First-principles data

Calculations on RuAgF6 [R-3] (uniaxial strain ∥ [0001]: +2.4%, transverse dimensions constant) with PBEsol0 yield a net moment of 0.4 μB per atom.

Calculations on FePt6Ni [P4/mmm] (+4.5% biaxial strain in the (001) plane, other dimensions held) with DFT (PBEsol) yield a net moment of 0.2 μB per atom.

Calculations on Co8TiMn3Ga4 [Pm-3m] with DFT-LDA yield a net moment of 0.8 μB per atom.

Calculations on MgCdCo2Ni2In2 [P-4m2] (at 6 GPa) with DFT (r2SCAN) yield a net moment of 0.3 μB per atom.

Calculations on Sc3CoCu2 [P4/mmm] with vdW-DF-C09 yield a net moment of 0.1 μB per atom.

Calculations on Co7Pd2 [P-62m] with DFT-LDA yield a net moment of 1.3 μB per atom.

Calculations on RbMgCrCl6 [P312] (in the RbMgCrBr6 lattice) with SCAN yield a net moment of 0.3 μB per atom.

With SOGGA11, we obtain for CuGa4MnSe8 [R3m] a net moment of 0.3 μB per atom.

With DFT (r2SCAN), we obtain for Co6NiPd [Pm] (Pm order with 67% unlike pairs) a net moment of 1.5 μB per atom.

Calculations on YbMn2Ge2 [I4/mmm] with MS-B86bl (remark: not the ground state; 4f moments left out) yield a net moment of 0.9 μB per atom.

With r²SCAN-L, we obtain for CoAu6 [R-3m] a net moment of 0.3 μB per atom.

Calculations on PdCo4 [I4/m] with DFT (PBEsol) yield a net moment of 1.4 μB per atom.